Ba6AuAs (P-31c) by DFT (r2SCAN) -> E_form -0.59 eV/atom
CuMgO2 (P21/m) by DFT (r2SCAN) -> density of states effective mass for electrons 12 m_e, N_c at room temperature 1.1e+21 cm^-3, energy offset of the next same-spin conduction band 0.00 eV, hole effective mass m_h* 5.8 m_e, valence-band density-of-states effective mass 8.6 m_e, valence-band effective DOS at room temperature 6.4e+20 cm^-3